Computed values

compound	space group	system	functional	energy measured from that of the P2/m ordering with an unlike-pair fraction of 67% [meV per atom]
monoclinic Pt2Cu3Au3	Pm, no. 6	Pm atomic arrangement with 33% mixed pairs	EAM (force field)	64.43